DFT results

compound, space group, method, result, measured
As2S5, Fdd2, "strained cells' levels (r2SCAN, without spin-orbit coupling)", deformation potential E_def of the valence band 1.4 eV, -
monoclinic HfO2, P21/c, "r2SCAN, harmonic", "lowest zone-centre optical mode frequency calculated with r2SCAN (negative if imaginary) 112 1/cm; max. phonon frequency at q = 0 (r2SCAN, without NAC) 770 1/cm; lowest r2SCAN vibrational frequency among modes that double the unit cell (negative for an imaginary mode) 78 1/cm; largest imaginary phonon frequency (r2SCAN, given as negative, 0 if none) 0 1/cm; max. phonon freq. (r2SCAN) 803 1/cm; mode-averaged phonon frequency ω_avg from the r2SCAN meta-GGA 368 1/cm", "highest zone-centre phonon = 774 cm⁻¹ (monoclinic, highest Raman-active mode, Raman spectroscopy)"
zinc-blende MgSe, F-43m, DD-r2SCANH with spin-orbit coupling, minimum direct energy gap less the fundamental gap with the dielectric-dependent hybrid DD-r²SCANH 0.00 eV, -
In2HfF6, P-3m1, HSE06+D3, net spin moment 0.00 μB per atom, -
MgCdZn2O4, I-42m, phonons at Γ and the response to a field (r2SCAN), static dielectric constant used in AMSET 8.5; ħω_po 66 meV, -
rhombohedral Ca3 In4 La1, #166, r2SCAN+rVV10, cell volume per atom 28.6 Å3/atom, -
cubic Ir1 Sb1 Te1, #198, r2SCAN+D4, cell volume per atom 22.1 Å3/atom, -
trigonal Cu1 Pt2, #164, "Meep, on r2SCAN", 365 nm extinction ratio as a wire-grid polarizer 23.4 dB; WGP transmittance at 365 nm 67 %, -